Computed values

When ordered Zn0.75Cd0.25S (P-43m, No. 215) is calculated with DFT (PBEsol), the ΔE_mix vs. F-43m CdS and F-43m ZnS is 14.28 meV atom⁻¹.